Calculated properties

According to r2SCAN+rVV10 shifted to the HSE06 gap, AuNpO8Te2 (C2/m) has a refractive index at long wavelengths of 2.33, an electronic permittivity of 5.43, a refractive index at 589 nm of 2.47, a birefringence at long wavelengths of 0.223, a birefringence at 589 nm of 0.247 and an onset of direct absorption at 1 per μm of 1.55 eV.